Computed values

Q: What does HISS give for R-phase NiTi (P-3)?
A: The density of states within about 0.4 eV of the Fermi level is 0.613 states/eV per atom.

Task: estimate the DFT (r2SCAN) result for HfGa2-type TiAl2.
Answer: density of states within about 0.4 eV of the Fermi level 0.417 states/eV per atom